Calculated properties

amorphous In-Ga-Zn oxide (In:Ga:Zn = 3:1:1), In atom (bonded to 6 O at 2.09 to 2.54 Å), defect-free, quenched sample 8 / HSE06 on r²SCAN geometries (remark: such values missed their lab check, which had only other elements; a learned potential made the glass; the sign means little, as η is near 1) / ¹¹⁵In nuclear quadrupole coupling constant (C_Q) 195 MHz